Computed values

According to HSE, Hg3Cl2 (No. 205) has a theoretical band gap of 3.18 eV.
At the r2SCAN+U level, ZnFeO2 (P-4m2) shows a net moment of 0.00 μB/atom.
At the r²SCAN level, Mn6ZnBi6 (P-62m) shows a volume of 23.6 Å³/atom.
At the r²SCAN level, MgPtGe (No. 62) (spin polarization neglected) shows an energy of formation of -0.65 eV/atom.